[r2SCAN] BS3Sm (space group Pna2_1): calculated density = 4.29 g/cm3, E_hull (compound itself excluded from the hull) = -11 meV per atom
[r2SCAN+rVV10] olivine-type GeMn2Te4: bulk modulus B_0 = 40 GPa
[r2SCAN+rVV10] NaPrO2 (space group I41/amd) (remark: 4f moments left out): magnetization M = 0.0 μB/atom
[r2SCAN+rVV10] Ba4Bi2Te (space group I-42d), (001) surface (remark: may be polar): surface energy = 0.6 J/m2
[r2SCAN] lanthanum gallium garnet (space group Ia-3d): magnetization M = 0.0 μB/atom
[HSE06] CdSiI2F4 (space group I-4): calculated band gap E_g = 3.7 eV
[r2SCAN+rVV10] GeHfNi (space group F-43m): ΔH_f = -0.8 eV per atom
[HSE06] Ba2O9SrTi3 (space group P-1): ΔH_f = -3.2 eV per atom
[r2SCAN+U] Al7AsCaCdMn11O48Si11 (space group P1): mean atomic volume = 10 Å3/atom
[r2SCAN+U] Ba2CaFe4LaO10 (space group Pmmm), interstitial oxygen: interstitial oxygen binding energy = 2.58 eV, volume change on inserting one O atom = 9.5 Å^3, change in total magnetic moment of the cell on adding one O atom = 0.00 Bohr magnetons
[r2SCAN] FeNi3Pt2 (space group Cmmm), neutral missing iron atom, Fe-rich: E_f = 2.1 eV
[r2SCAN] CoGaMnNi (space group P4_2/mmc): G-modulus = 94 GPa, modulus of elasticity in tension = 239 GPa
[r2SCAN+U] Fe2Mo3O12 (space group P21/c): calculated band gap E_g = 3.0 eV
[NEVPT2] zinc silicate (space group R-3): Co²⁺ ⁴A_2 → ⁴T_1(F) transition energy = 0.94 eV, Co²⁺ ⁴A_2 → ⁴T_1(P) transition energy = 2.53 eV
[band alignment in G0W0 (on r2SCAN's bands)] Ga2Se5 (space group C2/m), (20-1) surface (remark: the crystal distorts in a learned potential): quasiparticle ionisation energy (IE) from G_0W_0 = 6.14 eV, EA (G0W0) = 4.32 eV, G0W0 valence band offset (hole barrier) from CdTe at the most stable surface = -0.15 eV, G0W0 limiting barrier height from CdTe = -0.15 eV, E_CBM − E_CBM(CdTe) for the most stable facet in G₀W₀ = 0.17 eV
[r2SCAN] Ni3Pr4Sc3 (space group P6_3mc) (remark: 4f levels left out): calculated band gap E_g = 0.0 eV
[r2SCAN+rVV10] FKXe34 (space group P-6m2), (11-20) surface: surface energy = 0.1 J/m2
[r2SCAN] MoO8RbVZn2 (space group P2_1/c): bulk modulus B_0 = 22 GPa
[r2SCAN] Cu3Ga (space group I4/mmm): calculated density = 8.92 g/cm3, E_hull (compound itself excluded from the hull) = 7 meV per atom, cohesive energy per atom = 3.73 eV per atom, Fermi-level density of states = 0.28 per eV per atom
[r2SCAN] Tl2Ga2Se3S (space group Aea2): calculated band gap E_g = 1.2 eV
[PBEsol] BeRb2Se2SiTe2 (space group C2/c): calculated band gap E_g = 1.8 eV
[r2SCAN] ordered Na0.75Li0.25CdAlP2 (space group P1): magnetization M = 0.0 μB/atom
[r2SCAN] C6N22Si6Zr21 (space group R-3m): ΔH_f = -1.6 eV per atom
[r2SCAN] AlGa2GeN5Zn (space group P1): calculated density = 5.57 g/cm3, E_hull (compound itself excluded from the hull) = 35 meV per atom, cohesive energy per atom = 4.54 eV per atom